Calculated properties

compound; space group; functional; cohesive energy [eV per atom]
Tl2Hg3Te4; C2/c; r²SCAN; 1.89
Li2WO4; R-3; r²SCAN; 5.63